Computed values

zinc-blende magnesium selenide [F-43m], (111) plane strained biaxially by +2.25% by PBEsol+D3 => minimum optical phonon frequency ω_min at the Γ point (imaginary modes negative) 273.5 cm-1
In2Al4P5Bi [P3m1] by PBEsol => minimum optical phonon frequency ω_min at the Γ point (imaginary modes negative) 24.41 cm-1
AgZn2InSe4 [I-42m], (001) plane strained biaxially by -3% by HSE06 => minimum optical phonon frequency ω_min at the Γ point (imaginary modes negative) 46.17 cm-1
GaAl5As5Sb [P3m1] by PBEsol => minimum optical phonon frequency ω_min at the Γ point (imaginary modes negative) 39.07 cm-1, isotropic average of the lattice thermal conductivity tensor at 300 K 25.73 W/(m K), lattice contribution to the thermal conductivity normal to the c axis at 300 K 30.81 W/(m K), κl,avg (300 K, no isotope scattering) 25.91 W/(m K)
PbHgS2 [P-3m1] by PET-OMAD-S (machine-learned potential) => minimum optical phonon frequency ω_min at the Γ point (imaginary modes negative) 37.52 cm-1
MnHgSe2 [R-3m] by r2SCAN => minimum optical phonon frequency ω_min at the Γ point (imaginary modes negative) 11.48 cm-1
K4PdP2S8 [P-1] by HSE06 => minimum optical phonon frequency ω_min at the Γ point (imaginary modes negative) 42.78 cm-1
PdPt5 [C2/m] by r2SCAN => minimum optical phonon frequency ω_min at the Γ point (imaginary modes negative) 79.42 cm-1
γ′-Ni3Al [Pm-3m], +1.2% biaxial strain in the (110) plane by PBEsol => minimum optical phonon frequency ω_min at the Γ point (imaginary modes negative) 205.3 cm-1
InSbSe4 [C2/m] by PBEsol => minimum optical phonon frequency ω_min at the Γ point (imaginary modes negative) 52.39 cm-1
Co3NiCu8 [P-3m1] by EAM (force field) => minimum optical phonon frequency ω_min at the Γ point (imaginary modes negative) 95.65 cm-1
KY2NbO6 [C2/m], in the unit cell of KLa2NbO6 by PBEsol => minimum optical phonon frequency ω_min at the Γ point (imaginary modes negative) -44.92 cm-1
ScYN2 [P4/nmm] by LDA => minimum optical phonon frequency ω_min at the Γ point (imaginary modes negative) 130.5 cm-1
alpha-SrSiO3 [C2/c], +1.6% biaxial strain in the (100) plane by PET-OMAD-S (machine-learned potential) => minimum optical phonon frequency ω_min at the Γ point (imaginary modes negative) 78.50 cm-1
GdOH [P4/nmm] by HSE06 => minimum optical phonon frequency ω_min at the Γ point (imaginary modes negative) 107.0 cm-1
IrPS [P213], +1.2% uniaxial strain along [001] by SevenNet-0 (machine-learned potential) => minimum optical phonon frequency ω_min at the Γ point (imaginary modes negative) 72.13 cm-1
Al6PSb5 [Pmm2] by PBEsol => minimum optical phonon frequency ω_min at the Γ point (imaginary modes negative) 48.34 cm-1
TiMn2O6 [P-31m] by r2SCAN (remark: not the ground state) => minimum optical phonon frequency ω_min at the Γ point (imaginary modes negative) 202.9 cm-1
MgZnO2 [C2/m], 2.5 GPa by PBEsol => minimum optical phonon frequency ω_min at the Γ point (imaginary modes negative) 139.3 cm-1, isotropic average of the lattice thermal conductivity tensor at 300 K 9.808 W/(m K), κl,avg (300 K, no isotope scattering) 9.976 W/(m K)
MnFe2Ge [Fm-3m] by r2SCAN (remark: doubtful) => minimum optical phonon frequency ω_min at the Γ point (imaginary modes negative) 172.5 cm-1
Ba4SbTe2Cl [I4/mmm] by vdW-DF-cx => minimum optical phonon frequency ω_min at the Γ point (imaginary modes negative) 40.79 cm-1
Ca2GeTe2F2 [P-4m2] by PBEsol+SOC => minimum optical phonon frequency ω_min at the Γ point (imaginary modes negative) 33.02 cm-1
Hf2ZrAlC4 [Pmmm] by SevenNet-l3i5 (machine-learned potential) => minimum optical phonon frequency ω_min at the Γ point (imaginary modes negative) 106.6 cm-1
Ta4CP [C2/m] by SevenNet-0 (machine-learned potential) (remark: doubtful: it relaxed to a cell whose proportions differ from the given one's by over 8%) => minimum optical phonon frequency ω_min at the Γ point (imaginary modes negative) 51.23 cm-1